Computed values

Nb3Ir in Pm-3n, -0.5% biaxial strain in the (001) plane | DFT (PBEsol) | density of states within about 0.2 eV of the Fermi level: 0.693 states/eV per atom | energy relative to the unstrained cell: 1.402 meV/atom | mean in-plane stress, positive in tension: -2.602 GPa
Ca<sub>3</sub>GaO in Pm-3m, cubic, -1.6% (001) biaxial strain | r2SCAN+rVV10 | density of states within about 0.2 eV of the Fermi level: 0.630 states/eV per atom
ZnSn in P-6m2, hexagonal | MS2 | density of states within about 0.2 eV of the Fermi level: 0.395 states/eV per atom | mean Fermi velocity: 14.38 10⁵ m/s
CaAl<sub>2</sub>Sb<sub>2</sub> in R-3m, rhombohedral, in the CaAl<sub>2</sub>As<sub>2</sub> lattice | optB88-vdW | density of states within about 0.2 eV of the Fermi level: 0.044 states/eV per atom
Ti<sub>2</sub>Ru in P-3m1, trigonal | SCAN | density of states within about 0.2 eV of the Fermi level: 0.618 states/eV per atom | spin polarisation near the Fermi level: 5.56 % | largest spin moment on one atom: 1.211 μB
TaGe<sub>2</sub> in I4/mmm, tetragonal | optB88-vdW | density of states within about 0.2 eV of the Fermi level: 0.302 states/eV per atom | mean Fermi velocity: 7.534 10⁵ m/s
YPd2ZnGa2 in P-3m1 | WC | density of states within about 0.2 eV of the Fermi level: 0.426 states/eV per atom
MoZr<sub>2</sub>TiN<sub>4</sub> in Cmmm, orthorhombic | DFT (PBEsol) | density of states within about 0.2 eV of the Fermi level: 0.378 states/eV per atom | shear modulus (Hill average): 164.2 GPa | Young's modulus (Hill average): 415.1 GPa | Poisson's ratio (Hill average): 0.264 | longitudinal speed of sound in a polycrystal: 8.315 km/s | transverse speed of sound in a polycrystal: 4.709 km/s
PtSe in R3m, rhombohedral, (0001) plane strained biaxially by +3%, remaining dimensions unchanged | DFT (PBEsol) | density of states within about 0.2 eV of the Fermi level: 0.504 states/eV per atom | energy relative to the unstrained cell: 29.04 meV/atom | mean in-plane stress, positive in tension: 7.531 GPa
NiAs-type NbS in P63/mmc, +2% uniaxial strain along [1-100], other dimensions held | DFT (PBEsol) | density of states within about 0.2 eV of the Fermi level: 0.660 states/eV per atom | mean Fermi velocity: 5.163 10⁵ m/s | energy relative to the unstrained cell: 4.681 meV/atom | uniaxial stress, positive in tension: 5.039 GPa
TaRu<sub>4</sub>CN<sub>4</sub> in P3m1, trigonal, in the TaMo<sub>4</sub>CN<sub>4</sub> lattice | DFT (r2SCAN) | density of states within about 0.2 eV of the Fermi level: 0.770 states/eV per atom
LaPtGe<sub>2</sub>Sn in I4mm, tetragonal | hybrid DFT (HSE06) | density of states within about 0.2 eV of the Fermi level: 0.232 states/eV per atom
CoNi2Ga3 in P4/mmm, at 2 GPa | DFT-LDA | density of states within about 0.2 eV of the Fermi level: 0.546 states/eV per atom
CrAu<sub>2</sub> in P6<sub>3</sub>/mmc, hexagonal | DFT (r2SCAN) (remark: not the ground state) | density of states within about 0.2 eV of the Fermi level: 0.519 states/eV per atom | spin polarisation near the Fermi level: 26.76 % | largest spin moment on one atom: 3.945 μB
Cu4AlSn in F-43m | DFT-LDA (remark: doubtful) | density of states within about 0.2 eV of the Fermi level: 0.254 states/eV per atom
Heusler MnCo<sub>2</sub>Sn, -3% (001) biaxial strain | DFT (PBEsol) | density of states within about 0.2 eV of the Fermi level: 0.349 states/eV per atom | mean Fermi velocity: 5.001 10⁵ m/s | spin polarisation near the Fermi level: 70.82 % | largest spin moment on one atom: 3.111 μB | energy relative to the unstrained cell: 16.38 meV/atom | mean in-plane stress, positive in tension: -6.954 GPa [expt.: unstrained MnCo2Sn (L2_1, Fm-3m): ordered moment = 3.6 μB (for Mn)]